DFT results

Ti4SbN2S (P-6m2) | r2SCAN (remark: metallic, and in good metals electrons carry most of the heat) | Wiedemann–Franz electronic thermal conductivity at 300 K: 22 W/m·K | K/G: 1.93 | speed of sound (longitudinal): 7.08 km/s | shear-wave speed c_s: 3.92 km/s | Debye sound velocity v_D: 4.37 km/s | Debye characteristic temperature: 548 K | amorphous limit of the lattice thermal conductivity: 1.5 W/m·K
BaMgGa (P4/nmm) | r2SCAN (remark: metallic, and in good metals electrons carry most of the heat) | Wiedemann–Franz electronic thermal conductivity at 300 K: 14 W/m·K | K/G: 1.58 | speed of sound (longitudinal): 3.43 km/s | shear-wave speed c_s: 2.01 km/s | Debye sound velocity v_D: 2.23 km/s | Debye characteristic temperature: 212 K | amorphous limit of the lattice thermal conductivity: 0.42 W/m·K
RuIrCu (P4/nmm) | r2SCAN (remark: metallic, and in good metals electrons carry most of the heat) | Wiedemann–Franz electronic thermal conductivity at 300 K: 46 W/m·K | K/G: 1.84 | speed of sound (longitudinal): 5.50 km/s | shear-wave speed c_s: 3.09 km/s | Debye sound velocity v_D: 3.44 km/s | Debye characteristic temperature: 433 K | amorphous limit of the lattice thermal conductivity: 1.2 W/m·K
PtAg5 (P4/mmm) | r2SCAN (remark: metallic, and in good metals electrons carry most of the heat) | Wiedemann–Franz electronic thermal conductivity at 300 K: 250 W/m·K | K/G: 3.46 | speed of sound (longitudinal): 3.75 km/s | shear-wave speed c_s: 1.71 km/s | Debye sound velocity v_D: 1.93 km/s | Debye characteristic temperature: 224 K | amorphous limit of the lattice thermal conductivity: 0.61 W/m·K